Computed values

sulfur atom replacing aluminum at the Σ3 [1-10](111) symmetric tilt grain boundary in RhAl of CsCl type, substituting on the most open Al site, one solute atom per 0.61 nm²
functional: r2SCAN
remark: not checked against measurements
segregation energy relative to a substitutional site in bulk RhAl (negative = favorable segregation): -2.14 eV